TiN(111), with a full layer of O in the places of the next N, and H on one O in three, reaction SiMe2(NMe2)2 → SiC6H18N2(H)* (in which the surface's O-H bond parts, with what it took from the surface in brackets; SiMe2(NMe2)2 = bis(dimethylamino)dimethylsilane), 0.93 nm² cell, gas at 10 Pa by transition-state theory on optB88-vdW//r2SCAN+rVV10 (remark: r2SCAN+rVV10 missed its lab check on sticking probabilities; no saddle was found; the product can fall back, so it assumes a further step that takes 1 s) => common logarithm of the net per-site reaction rate in s⁻¹ at 150 °C, competition from other reactions ignored 0.8, common logarithm of the net per-site reaction rate in s⁻¹ at 250 °C, competition from other reactions ignored -2.2, common logarithm of the net per-site reaction rate in s⁻¹ at 350 °C, competition from other reactions ignored -4.1, common logarithm of the net per-site reaction rate in s⁻¹ at 450 °C, competition from other reactions ignored -5.6
a-Si₃N₄ with 4.3 NH₂/nm² and 4.3 NH/nm², reaction [C5H7O2]* + Hf(OiPr)4 → OiPr* + [C5H7O2]Hf(OiPr)3 (Hf(OiPr)4 = tetraisopropoxohafnium) at a full inhibitor layer of acetylacetone (enol) (bound by Hacac + NH2* → C5H7O2* + NH3; 3.4 per nm²), less one molecule per cell,, A = 1.16 nm², P = 10 Pa by transition-state theory on r2SCAN+rVV10 (remark: not checked against measurements; crowded by its periodic images; its edge-sharing tetrahedra may be unusually reactive; one patch of a glass that a learned potential made; the slab has a lower form; with estimated vibrations) => common logarithm of the net per-site reaction rate in s⁻¹ at 150 °C, competition from other reactions ignored -26.3, common logarithm of the net per-site reaction rate in s⁻¹ at 250 °C, competition from other reactions ignored -22.4, common logarithm of the net per-site reaction rate in s⁻¹ at 350 °C, competition from other reactions ignored -19.8
bare Ru(0001), reaction AlMe2(OiPr) → AlMe(OiPr)* + Me* (AlMe2(OiPr) = isopropoxodimethylaluminium) at a full inhibitor layer of butanethiol (bound by BuSH → C4H9S* + ½ H2; 5.7 per nm²), 1.57 nm² cell, gas at 10 Pa by transition-state theory on optB88-vdW//r2SCAN+rVV10 (remark: not checked against measurements; an unconfirmed saddle; the inhibitors move aside, over an unknown barrier; the product can fall back, so it assumes a further step that takes 1 s; with estimated vibrations) => common logarithm of the net per-site reaction rate in s⁻¹ at 150 °C, competition from other reactions ignored -34.5, common logarithm of the net per-site reaction rate in s⁻¹ at 250 °C, competition from other reactions ignored -30.9, common logarithm of the net per-site reaction rate in s⁻¹ at 350 °C, competition from other reactions ignored -28.4
clean Cu(111) surface, reaction phenol → C6H5O* + H* (by C-H scission), A = 0.88 nm², P = 10 Pa by transition-state theory on rev-vdW-DF2//r2SCAN+rVV10 (remark: this method missed its lab check on sticking probabilities; assumes that the H is carried off; with estimated vibrations) => common logarithm of the net per-site reaction rate in s⁻¹ at 150 °C, competition from other reactions ignored -8.5, common logarithm of the net per-site reaction rate in s⁻¹ at 250 °C, competition from other reactions ignored -7.0, common logarithm of the net per-site reaction rate in s⁻¹ at 350 °C, competition from other reactions ignored -5.8, common logarithm of the net per-site reaction rate in s⁻¹ at 450 °C, competition from other reactions ignored -5.0
a-SiO₂ (4.1 OH/nm²), reaction O-[C4H12NSi]* + Hf(OtBu)4 → O-Hf(OtBu)3* + [C4H12NSi]OtBu (Hf(OtBu)4 = tetrakis(tert-butoxo)hafnium) at a full inhibitor layer of bis(dimethylamino)dimethylsilane (bound by SiMe2(NMe2)2 + H* → SiC4H12N* + C2H7N; 2.1 per nm²), A = 1.45 nm², P = 10 Pa by transition-state theory on rev-vdW-DF2//r2SCAN+rVV10 (remark: not checked against measurements; crowded by its periodic images; one patch of a glass that a learned potential made; the slab has a lower form; with estimated vibrations) => common logarithm of the net per-site reaction rate in s⁻¹ at 150 °C, competition from other reactions ignored -35.4, common logarithm of the net per-site reaction rate in s⁻¹ at 250 °C, competition from other reactions ignored -29.8, common logarithm of the net per-site reaction rate in s⁻¹ at 350 °C, competition from other reactions ignored -26.0
clean W(110) surface, reaction [C5H4N]* + Mo(NtBu)2(NMe2)2 → NMe2* + [C5H4N]Mo(NtBu)2(NMe2)* (Mo(NtBu)2(NMe2)2 = bis(tert-butylimido)bis(dimethylamido)molybdenum) at a full inhibitor layer of pyridine (bound by pyridine → C5H4N* + ½ H2; 4.7 per nm²), less one molecule per cell,, A = 1.48 nm², P = 10 Pa by transition-state theory on optB88-vdW//r2SCAN+rVV10 (remark: not checked against measurements; the product can fall back, so it assumes a further step that takes 1 s; with estimated vibrations) => common logarithm of the net per-site reaction rate in s⁻¹ at 150 °C, competition from other reactions ignored -31.6, common logarithm of the net per-site reaction rate in s⁻¹ at 250 °C, competition from other reactions ignored -29.3, common logarithm of the net per-site reaction rate in s⁻¹ at 350 °C, competition from other reactions ignored -27.7
a-Al₂O₃ (7.2 OH/nm²), reaction C6H5O* + H* → phenol at a full inhibitor layer of phenol (bound by phenol + OH* → C6H5O* + H2O; 3.6 per nm²), cell footprint 1.11 nm² by transition-state theory on optB88-vdW//r2SCAN+rVV10 (remark: r2SCAN+rVV10 missed its lab check on layers' densities and losses; one patch of a glass that a learned potential made; the loss may only thin the layer; the slab has a lower form) => common logarithm of the net per-site reaction rate in s⁻¹ at 150 °C, competition from other reactions ignored 4.8, common logarithm of the net per-site reaction rate in s⁻¹ at 250 °C, competition from other reactions ignored 7.3, common logarithm of the net per-site reaction rate in s⁻¹ at 350 °C, competition from other reactions ignored 8.8, common logarithm of the net per-site reaction rate in s⁻¹ at 450 °C, competition from other reactions ignored 9.6
bare amorphous HfO2, reaction [C4H9S]* + MoO2Cl2 → Cl* + [C4H9S]MoO2Cl at a full inhibitor layer of butanethiol (bound by BuSH → C4H9S* + H*; 0.8 per nm²), 1.19 nm² cell, gas at 10 Pa by transition-state theory on rev-vdW-DF2//r2SCAN+rVV10 (remark: not checked against measurements; an unconfirmed saddle; in the adsorbed product the ligand only bridges to the surface; one patch of a glass that a learned potential made; with estimated vibrations) => common logarithm of the net per-site reaction rate in s⁻¹ at 250 °C, competition from other reactions ignored 1.2, common logarithm of the net per-site reaction rate in s⁻¹ at 400 °C, competition from other reactions ignored 3.6, common logarithm of the net per-site reaction rate in s⁻¹ at 550 °C, competition from other reactions ignored 3.3
amorphous WO₃ surface bearing 4.1 OH groups per square nanometer, a model of the native oxide on W metal, reaction Ru(cymene)(chd) → C16H21Ru* + H* (by C-H scission; Ru(cymene)(chd) = (1,3-cyclohexadiene)(p-cymene)ruthenium), A = 1.46 nm², P = 10 Pa by transition-state theory on r2SCAN+rVV10 (remark: this method missed its lab check on sticking probabilities; a lower path may exist; an electron probably moves on adsorption; one patch of a glass that a learned potential made; the adsorbed molecule is an ion; the product can fall back, so it assumes a further step that takes 1 s; with estimated vibrations) => common logarithm of the net per-site reaction rate in s⁻¹ at 150 °C, competition from other reactions ignored -16.5, common logarithm of the net per-site reaction rate in s⁻¹ at 250 °C, competition from other reactions ignored -16.4, common logarithm of the net per-site reaction rate in s⁻¹ at 350 °C, competition from other reactions ignored -16.3, common logarithm of the net per-site reaction rate in s⁻¹ at 450 °C, competition from other reactions ignored -16.2
a-Ta₂O₅ (4.7 OH/nm²), reaction O-H* + MoO2Cl2 → O-MoO2Cl* + HCl at a full inhibitor layer of (dimethylamino)trimethylsilane (bound by SiMe3(NMe2) + H* → SiC3H9* + C2H7N; 3.9 per nm²), A = 1.27 nm², P = 10 Pa by transition-state theory on ωB97M-V//r2SCAN+rVV10 (remark: not checked against measurements; from a constrained structure, not a true saddle; one patch of a glass that a learned potential made; the constraint may raise the top; the slab has a lower form; the true top may be higher; with estimated vibrations) => common logarithm of the net per-site reaction rate in s⁻¹ at 250 °C, competition from other reactions ignored -20.4, common logarithm of the net per-site reaction rate in s⁻¹ at 400 °C, competition from other reactions ignored -16.2, common logarithm of the net per-site reaction rate in s⁻¹ at 550 °C, competition from other reactions ignored -13.6
Cu₂O(100) with bridging OH at an areal density of 5.6/nm², standing in for copper's native oxide, reaction [C2H5O]* + MoCl5 → Cl* + [C2H5O]MoCl4 at a full inhibitor layer of ethanol (bound by EtOH + OH* → C2H5O* + H2O; 5.6 per nm²), A = 1.43 nm², P = 10 Pa by transition-state theory on r2SCAN+rVV10 (remark: not checked against measurements; from a constrained structure, not a true saddle; other bonds change too; the adsorbed precursor is ionized, so this holds only at about one per cell; with estimated vibrations) => common logarithm of the net per-site reaction rate in s⁻¹ at 250 °C, competition from other reactions ignored 4.1, common logarithm of the net per-site reaction rate in s⁻¹ at 400 °C, competition from other reactions ignored 3.8, common logarithm of the net per-site reaction rate in s⁻¹ at 550 °C, competition from other reactions ignored 3.4
bare Mo(110), reaction Ru(EtCp)2 → C14H17Ru* + H* (by C-H scission; Ru(EtCp)2 = bis(ethylcyclopentadienyl)ruthenium) at a full inhibitor layer of acetic acid (bound by AcOH → C2H3O* + O* + ½ H2; 3.9 per nm²), 1.54 nm² cell, gas at 10 Pa by transition-state theory on r2SCAN+rVV10 (remark: not checked against measurements; assumes that the H is carried off; with estimated vibrations) => common logarithm of the net per-site reaction rate in s⁻¹ at 150 °C, competition from other reactions ignored -6.8, common logarithm of the net per-site reaction rate in s⁻¹ at 250 °C, competition from other reactions ignored -5.8, common logarithm of the net per-site reaction rate in s⁻¹ at 350 °C, competition from other reactions ignored -5.1